First-principles data

Crystal & Symmetry & System & Functional & Work function [eV] \\
\hline
MnFeAl12 & Amm2 & (100) surface, ending in Al over MnAl2 & r2SCAN & 4.4 \\
Cu2InSeS2 & Cc & (110) surface, ending in half a plane of S over CuSe & r2SCAN & 5.6 \\